Task: estimate the PBEsol result for the (100) surface of GdZnAsO (space group P4/nmm) (3.9 Å film).
Answer: avg. NN distance rNN 2.275 Å, z_max − z_min of the slab's atomic positions 2.781 Å and minimum interatomic distance 2.135 Å

Task: estimate the r2SCAN result for a (110) slab of HfAuAg (space group P4/mmm) (slab thickness = 5.0 Å).
Answer: avg. NN distance rNN 2.830 Å, z_max − z_min of the slab's atomic positions 2.772 Å and minimum interatomic distance 2.797 Å

Q: What does r2SCAN give for a (001) slab of Rh5CuAl6 (space group Immm) (slab thickness = 6.4 Å)?
A: The avg. NN distance rNN is 2.521 Å, the z_max − z_min of the slab's atomic positions is 4.448 Å and the minimum interatomic distance is 2.458 Å.

Task: estimate the r2SCAN result for a (110) slab of Zr2AsN (space group P4/mmm) (slab thickness = 7.6 Å).
Answer: avg. NN distance rNN 2.350 Å, z_max − z_min of the slab's atomic positions 6.203 Å and minimum interatomic distance 2.122 Å

Q: What does r2SCAN give for a (101) slab of HfMo2Ga2 (space group P4/mbm) (slab thickness = 10.6 Å)?
A: The avg. NN distance rNN is 2.567 Å, the z_max − z_min of the slab's atomic positions is 9.797 Å and the minimum interatomic distance is 2.432 Å.

Q: What does r2SCAN give for a (110) slab of Mg3Y4Ru2 (space group P2/m) (slab thickness = 6.8 Å)?
A: The avg. NN distance rNN is 2.639 Å, the z_max − z_min of the slab's atomic positions is 6.638 Å and the minimum interatomic distance is 2.466 Å.

Task: estimate the PBEsol result for a (100)-oriented film of Sc2PdSi2 (film thickness ~13 Å, plane indexed on the ordered lattice, Mg replacing the outermost Sc atoms).
Answer: avg. NN distance rNN 2.559 Å, thickness t measured between outermost atomic centres 11.46 Å and nearest-neighbour separation between a substitutional atom and the host film 2.793 Å

Q: What does r2SCAN give for a (100) slab of CrAs2 (space group C2/m) (slab thickness = 7.6 Å)?
A: The avg. NN distance rNN is 2.484 Å, the z_max − z_min of the slab's atomic positions is 6.374 Å and the minimum interatomic distance is 2.431 Å.